Computed values

Zr<sub>6</sub>CO in R32, (0001) surface, terminated by half a layer of O over 3 Zr; r²SCAN; average surface energy: 1.82 J/m²; mean surface stress (f<sub>xx</sub> + f<sub>yy</sub>)/2 (tension positive): 0.7 N/m
Fe<sub>3</sub>AlSi<sub>2</sub> in P4/mmm, (100) surface, terminated by 3 Fe over AlSi<sub>2</sub> and, on the other side, terminated by AlSi<sub>2</sub> over 3 Fe; r²SCAN; average surface energy: 3.47 J/m²; mean surface stress (f<sub>xx</sub> + f<sub>yy</sub>)/2 (tension positive): 2.4 N/m
Y<sub>2</sub>Fe<sub>17</sub>C<sub>3</sub> in R-3m, (10-11) surface, terminated by half a layer of Fe over Fe and Fe<sub>4</sub>C and, on the other side, terminated by half a layer of Fe over 2 Fe; r²SCAN; average surface energy: 2.43 J/m²; mean surface stress (f<sub>xx</sub> + f<sub>yy</sub>)/2 (tension positive): 1.4 N/m
Cr3Si-type Ti<sub>3</sub>Pt, (100) surface, terminated by Ti over Ti<sub>2</sub>Pt and, on the other side, terminated by Ti<sub>2</sub>Pt over Ti; r²SCAN; average surface energy: 2.24 J/m²; mean surface stress (f<sub>xx</sub> + f<sub>yy</sub>)/2 (tension positive): 2.5 N/m
Heusler Au<sub>2</sub>MnAl, (100) surface, terminated by 2 Au over MnAl and, on the other side, terminated by MnAl over 2 Au; r²SCAN; average surface energy: 1.39 J/m²; mean surface stress (f<sub>xx</sub> + f<sub>yy</sub>)/2 (tension positive): 2.0 N/m
beta-Mn-type Pd<sub>3</sub>Ag<sub>2</sub>S, (110) surface, terminated by 2 Ag (out of Ag<sub>2</sub>S) over 2 Ag and, on the other side, terminated by S (out of Ag<sub>2</sub>S) over 2 Pd; r²SCAN; average surface energy: 1.01 J/m²; mean surface stress (f<sub>xx</sub> + f<sub>yy</sub>)/2 (tension positive): 1.1 N/m
CuHg2GaSe4 in I-4, (102) surface, ending in half a plane of Se over Se and CuHg2GaSe2 and, on the other side, ending in half a plane of Se over CuHg2GaSe2; r2SCAN+rVV10; average surface energy: 0.52 J/m²; mean surface stress (f<sub>xx</sub> + f<sub>yy</sub>)/2 (tension positive): 0.4 N/m
YPt<sub>5</sub>Al<sub>2</sub> in I4/mmm, (001) surface, terminated by 2 Pt over 2 Al and, on the other side, terminated by YPt over 2 Pt; r²SCAN; average surface energy: 1.66 J/m²; mean surface stress (f<sub>xx</sub> + f<sub>yy</sub>)/2 (tension positive): 3.5 N/m